Computed values

At the r²SCAN level, a zirconium-for-titanium substitution (Zr$_\text{Ti}$) in titanium monosilicide (Cmmm) (on 1 of 16 sublattice sites) shows an average DOS within approximately ±0.4 eV of the Fermi level of 0.549 states/eV per atom.